First-principles data

With ωB97X-D3(BJ), we obtain for the product complex of the gas-phase abstraction WH2Cp2 + O → WHCp2 + OH (triplet spin state) an entropy minus the summed entropies of the isolated reactants, all at 1 bar and 298 K of -90.1 J/(mol K), a length of the additional W-O bond between the two reactants of 1.97 Å, a W-O Mayer bond order (extra bond between the reactants) of 1.12, a Hirshfeld charge of the first reactant fragment of 0.37 e and a Nα − Nβ on the first reactant fragment of 1.88.